Calculated properties

## CuAl2 in I4/mcm, random substitution of aluminum by silicon, concentration 18% on the aluminum sublattice, 11.9 per 100 sites overall, frozen ions, orientationally averaged
LDA + Kubo-Greenwood on PBEsol geometries results
residual resistivity: 12.2 μΩ cm
residual resistivity per defect concentration: 1.0 μΩ cm per % of sites

## amorphous InGaZnO4 cooled from the melt at 3 K/ps, O atom (neighbours Ga at 1.82 Å (which has 4 O), Ga at 2.07 Å (4 O), In at 2.12 Å (6 O); 3.53 Å from the defect) at an O vacancy holding one H (charge -1; as H on metal; the missing O was bonded to 1 In, 1 Ga and 2 Zn; nearest metals Zn at 1.3 Å, Ga at 1.9 Å, Zn at 1.9 Å, In at 2.6 Å and Ga at 3.2 Å)
r2SCAN ΔSCF results
remark: not checked against measurements; a learned potential made the glass; it may ionize in a larger cell; metals trap two of the electrons, and in HSE06 such forms are almost never as stable as charge +1; without the cell's charged background, about 0.2 eV higher per unit of positive charge
core-level O 1s binding-energy shift (relative to its element's mean in the defect-free film): -0.46 eV

## amorphous Al2O3 on an amorphous InGaZnO4 substrate, O atom (bonded to 3 Al at 1.73 to 1.95 Å; 3.0 Å from the defect's centre; 3.1 Å into the amorphous Al2O3 from the interface) at an O vacancy with added Cl (charge +1; 2.1 Å into the amorphous Al2O3 from the interface) in a stack
HSE06 ΔSCF results
remark: atoms' shifts narrowly missed their lab check; one small model of the interface; includes a wider rearrangement of the stack
core-level O 1s binding-energy shift (relative to the same atom without the defect): 0.72 eV

## a-Ga-Zn-O (cation ratio Ga:Zn = 1:2), Ga atom (bonded to 4 O; 3.34 Å from the defect) at interstitial H (charge +1; as a hydroxyl; nearest metals Zn at 2.4 Å, Zn at 2.5 Å, Zn at 2.6 Å, Zn at 3.2 Å and Zn at 3.2 Å)
r2SCAN meta-GGA results
remark: such values missed their lab check; a learned potential made the glass
quadrupole coupling C_Q of ⁷¹Ga: 19.4 MHz
field-gradient asymmetry η: 0.50

## oxygen vacancy in amorphous indium–gallium oxide (In:Ga atomic ratio 3:1), per-site values, averaged
DD-PBE0 + transition-state theory with r2SCAN prefactors results
remark: a learned potential made the glass; not checked against measurements; only 10 of 32 sites gave a value; in r2SCAN it would probably ionise first at most sites; a larger cell would probably lower r2SCAN's barrier at most sites
log10 of the lowest-barrier hop's rate per second (charge 0, the vacancy moves, at 100 °C): -12.3
log10 of the lowest-barrier hop's rate per second (charge 0, the vacancy moves, at 250 °C): -4.7
log10 of the lowest-barrier hop's rate per second (charge 0, the vacancy moves, at 400 °C): -0.6

## glassy Sc2O3, one He atom, at one cell's bottleneck, in a ring of 5 Sc and 5 O atoms, centred 1.62 Å from the nearest atom of the undisturbed glass, closest contact He to O 2.03 Å
rev-vdW-DF2 on r2SCAN+rVV10 geometries results
remark: not checked against measurements; a learned potential made the glass; bonds of the glass change
barrier to permeation (highest point of the easiest path through the glass, relative to the free gas): 1.75 eV
barrier to diffusion (highest point of the easiest path through the glass, relative to the lowest site): 1.15 eV

## ZB GaAs, Hf_Ga, most stable configuration of each charge state
r2SCAN meta-GGA results
relaxation volume (charge 0): 12.4 Å³
slope of the formation energy with tensile biaxial strain in the (001) plane (charge 0, minimum over orientations): -74 meV/%
slope of the formation energy with tensile biaxial strain in the (001) plane (charge 0, maximum over orientations): -46 meV/%
slope of the formation energy with tensile strain under uniaxial stress along [110] (charge 0, minimum over orientations): -36 meV/%
slope of the formation energy with tensile strain under uniaxial stress along [110] (charge 0, maximum over orientations): -23 meV/%

## HfO2 film on the Ge(001) substrate, Ge dangling bond (backed by three Ge) (charge -1; 0.2 Å into the Ge from the interface; nearest its centre are Ge at 0.0 Å, Ge at 2.5 Å and Ge at 2.5 Å) in a stack
PBEsol on HSE06 geometries results
remark: atoms' shifts narrowly missed their lab check; one small model of the interface
initial-state Ge 2p binding-energy shift caused by the defect (mean over 2 atoms 4.1 Å from the defect's centre): -0.24 eV
initial-state O 1s binding-energy shift caused by the defect (one atom 4.1 Å from the defect's centre): -0.17 eV

## zinc-blende AlP in F-43m, Cr on Al's site, charge +1, 2 unpaired electrons, no free-carrier scattering, 1e20 defects/cm³
PBEsol (partly with r2SCAN force constants) + T-matrix and Boltzmann transport results
remark: the same calculation in r2SCAN missed its lab check on dopants that give free carriers; the defect's scattering is probably a little low; leaves out scattering by the defect's spin or reorientation
mean phonon-defect scattering rate from the force-constant change alone (1 THz): 0.089 ns⁻¹
mean phonon-defect scattering rate from the force-constant change alone (1.5 THz): 0.52 ns⁻¹
mean phonon-defect scattering rate from the force-constant change alone (2 THz): 1.9 ns⁻¹
mean phonon-defect scattering rate from the force-constant change alone (3 THz): 13 ns⁻¹
mean phonon-defect scattering rate from the force-constant change alone (4 THz): 35 ns⁻¹
mean phonon-defect scattering rate from the force-constant change alone (6 THz): 47 ns⁻¹

## θ-Al2O3, Ga_Al-Mg_Al complex, charge 0, spin 1/2, on the Al site with 4 O at a mean 1.77 Å and the Al site with 6 O at a mean 1.93 Å, about C1 symmetry, nucleus: Mg with 6 O at 1.96 to 2.13 Å, part of the defect, 2.13 Å from the atom with the most spin
PBEsol on HSE06 geometries results
remark: HSE06, which gave the structure, may spread the hole too far
quadrupole coupling eQVzz/h of ²⁵Mg: 6.03 MHz
net spin on the atom (in its Voronoi cell): -0.003 electrons

## CH4 adsorbed on bare 4H-SiC(11-20), coverage 0.93 per nm², intact
r2SCAN+rVV10 results
net Bader charge on the adsorbate: 0.01 e
vacuum level shift on adsorption: -0.35 eV

## α-cristobalite SiO2(101) surface with 4.9 single silanols/nm², etch step (*O)3SiF + HF(g) → (*O)2SiF2 + *OH (HF breaking the Si-O back bond; biaxially strained by +4%), 1.76 nm² supercell
HSE06-D3(BJ)//r2SCAN+rVV10 with a ωB97M-V cluster correction results
remark: not checked against measurements
adsorption energy before reaction (negative if bound): -0.74 eV
reaction energy (from the separated reactants to the product): -0.27 eV

## the reaction Co(CH2CHCH2)(CO)3(g) + 2 SiH3N(CH3)2(g) → CoSi2(s) + CH3CHCH2(g) + 2 CH3NCH2(g) + 3 CO(g) + 7/2 H2(g)
RPBE//rev-vdW-DF2 results
remark: this method missed its lab check, putting depositions too far uphill
electronic reaction energy: 2.69 eV
reaction free energy with each gas at 1 bar (200 °C): -1.92 eV
reaction free energy with each gas at 1 bar (300 °C): -2.77 eV
reaction free energy with each gas at 1 bar (400 °C): -3.61 eV

## Nb_Ni substitutional defect 4.4 Å beneath the Ni-terminated (100) surface of δ-Ni2Si, indexed with b < a < c
RPBE on rescaled rev-vdW-DF2 geometries results
remark: the same calculation in rev-vdW-DF2 missed its lab check on pure metals; the clean slab may be magnetic
substitution energy (Nb taken from solid Nb, Ni returned to ferromagnetic solid Ni): 0.75 eV

## Be-doped GaSb (F-43m, 6.25% of Ga sites substituted, 1.1×10²¹ cm⁻³), periodic impurity array (q = 0), undoped r2SCAN+rVV10 latt. params., w/o SOC
r2SCAN meta-GGA results
remark: not checked against measurements
band velocity relative to the undoped band's (corrected for the array's band folding, at the Fermi surface): 0.99
spectral weight kept by the unfolded band (at the Fermi surface): 99 %
share of the band on Be (at the Fermi surface): 1.2 %
share of the band on the replaced atom before doping (at the Fermi surface): 1.5 %

## a-Ga-Zn-O (cation ratio Ga:Zn = 5:1), O atom (neighbours Ga at 1.84 Å (which has 4 O), Ga at 1.84 Å (4 O), Zn at 2.06 Å (4 O); 2.35 Å from the defect) at an O vacancy (charge +2; the missing O was bonded to 3 Ga and 1 Zn; nearest metals Zn at 2.3 Å, Ga at 2.4 Å, Ga at 2.5 Å, Ga at 2.6 Å and Ga at 3.2 Å)
HSE06 ΔSCF on r2SCAN geometries results
remark: not checked against measurements; a learned potential made the glass; includes a lasting rearrangement of the glass; without the cell's charged background, about 0.2 eV higher per unit of positive charge
core-level O 1s binding-energy shift (relative to its element's mean in the defect-free film): 0.25 eV

## amorphous In-Ga-Zn oxide (In:Ga:Zn = 4:2:3), O atom (bonded to 3 In and 1 Zn; 2.58 Å from the defect) at an O vacancy holding one H (charge -1; as H on metal; the missing O was bonded to 1 In, 1 Ga and 2 Zn; nearest metals Zn at 1.6 Å, Ga at 1.7 Å, Zn at 2.0 Å, In at 2.6 Å and Zn at 3.2 Å)
r2SCAN meta-GGA results
remark: not checked against measurements; a learned potential made the glass; it may ionize in a larger cell; metals trap two of the electrons, and in HSE06 such forms are almost never as stable as charge +1; without the cell's charged background, about 0.2 eV higher per unit of positive charge; with the core hole its sign may differ
initial-state O 1s binding-energy shift (relative to its element's mean in the defect-free film): -0.23 eV
initial-state O 1s binding-energy shift (relative to the same atom without the defect): -0.23 eV

## the reaction Ru(hfac)2(CO)2* → Ru(hfac)(CO)2* + hfac* on Ru(0001) precovered with 15.7 Zn per nm², 1.59 nm² cell, hfac: hexafluoroacetylacetonate
rev-vdW-DF2 results
remark: DFT didn't follow the whole path
Ru-O distance in the transition state (breaking bond): 2.09 Å
magnitude of the transition state's imaginary frequency (rigid slab): 53 cm-1
net Bader charge on the adsorbate in the transition state: -0.58 e
zero-point correction to the forward barrier: -0.09 eV

## amorphous indium gallium zinc oxide with an atomic ratio of In:Ga:Zn = 2:3:1, O atom (bonded to 1 In and 2 Ga at 1.85 to 2.18 Å), quenched sample no. 5, free of defects
LAK on r2SCAN geometries results
remark: such values missed their lab check; a learned potential made the glass
quadrupole coupling C_Q of ¹⁷O: 5.14 MHz

## RhSi in Pnma, Ti_Rh
PBEsol on r2SCAN geometries results
remark: not checked against measurements
solution energy (against bulk Ti and bulk Rh): 1.09 eV

## SiO2 on 4H-SiC(11-20), Si atom (bonded to 2 O at 1.74 to 1.96 Å, 2 C at 1.93 to 1.99 Å and 1 Si at 2.38 Å; 1.7 Å from the defect's centre; 0.5 Å into the 4H-SiC from the interface) at a C vacancy (charge 0; 0.8 Å into the 4H-SiC from the interface) in a stack
PBEsol ΔSCF on HSE06 geometries results
remark: atoms' shifts narrowly missed their lab check; one small model of the interface; atoms move off their sites; the frozen core made Si's shifts 12% too large in test molecules
core-level Si 2p binding-energy shift (relative to the same atom without the defect): 0.41 eV
initial-state part of the Si 2p shift (relative to the same atom without the defect): 0.59 eV
final-state (screening) part of the Si 2p shift (relative to the same atom without the defect): -0.18 eV

## In2O3 (cubic, Ia-3) with 6.25% Ce occupancy of the In sublattice (1.9×10²¹ cm⁻³), uncharged dopants in a regular array, each next to 6 oxygen atoms, r2SCAN lattice as before doping, point symmetry 2 at the dopant, SOC ignored
LAK on r2SCAN geometries results
remark: not checked against measurements; another form is close in energy, and other methods may prefer it; dopant states pin the Fermi level, so the carrier count is an estimate
Fermi level above the conduction band edge: 0.857 eV

## H-passivated 2×1 Ge(100) surface with each dimer atom capped by a single H, recoil ejection of GeH from the surface, 0 K, 1.28 nm² cell, one trajectory: GeH kicked as a whole with 7.703 eV, 25° from the outward normal at random open azimuth, Ge 1.45 Å below the topmost atom, 3 Ge-Ge bonds to the surface
r2SCAN molecular dynamics results
greatest force pulling the GeH back: 3.81 eV/Å
rise of the GeH at the greatest force: 0.980 Å
angle of its flight from the normal (as the GeH comes clear): 34 degrees
kinetic energy of its lateral motion (as the GeH comes clear): 0.27 eV
kinetic energy of its rotation and vibration (as the GeH comes clear): 0.40 eV
kinetic energy of the slab (as the GeH comes clear): 0.31 eV

## tellurobismuthite (Bi2Te3), Ta_i
HSE06 hybrid DFT results
remark: a lower state may be missing; spin-orbit coupling matters here, and is left out; less sure for a partly filled d or f shell; a charge may not be stable; an unsure finite-size correction; this method missed its lab check
transition level above valence band (+5/+4): 0.16 eV
transition level below conduction band (+5/+4): 0.70 eV